Formula, Symmetry, Case, Functional, Remark, Energy of formation [eV per atom]
ordered Sc0.5In0.5YN2, No. 8, -, PBEsol, -, -1.39
Al3 In1 N3 Sb1, No. 6, -, r²SCAN+SOC, -, -0.62
Be1 Cd2 Se1 Te2, No. 156, -, PBEsol, -, -0.40
As3 In4 N1, No. 25, -, r²SCAN+D3(BJ)-ATM, -, -0.20
TiSiO4, I41md, -, HSE06, -, -2.89
S1 Zr2, No. 164, -, PBEsol, -, -1.20
La1 N4 Sc3, No. 123, -, PET-OMAD-S (machine-learned potential), -, -1.62
MgHgS2, P-4m2, -, RPA@r²SCAN, -, -1.00
KAg4NBr2, R-3m, -, r2SCAN, -, -0.13
Ge6 S3 Se2 Te1, No. 12, -, TM, doubtful: it includes the strain energy of another functional's geometry, -0.18
ordered Mg0.75Zn0.25Se, No. 215, -, MACE-MPA-0 (machine-learned potential), -, -1.12
Au1 Ga1 O2, No. 194, -, PBEsol, -, -1.22
MgAgInSn, P3m1, -, optB86b-vdW, -, -0.03
Bi3 Cd3 S2 Sc3 Se1, No. 8, -, BEEF-vdW, -, -0.49
P2 Sc1 Si2 Zr1, No. 99, -, HSE06, -, -0.74
Mo2 Ni9 Ti1, No. 69, -, r2SCAN, -, -0.17
Ca8 Cd1 Pd3, No. 89, -, MACE-MPA-0 (machine-learned potential), -, -0.46
Cd1 Ga1 Li1 Te3, No. 8, -, PBEsol, -, -0.50
Au1 Ta1, No. 221, (1+1) SL, SCAN, -, 0.09
Be1 Hg1 S2, No. 160, -, r2SCAN, -, -0.59
ScAlN2, R-3m, -, PET-OMAD-S (machine-learned potential), -, -1.67
ordered Ge0.375Si0.625, No. 215, -, r2SCAN, -, 0.01
ordered Zn0.75Hg0.25S0.75Se0.25, No. 38, -, r²SCAN+SOC, -, -0.76
Al1 In1 Pd1 Ru1, No. 216, -, WC, -, -0.41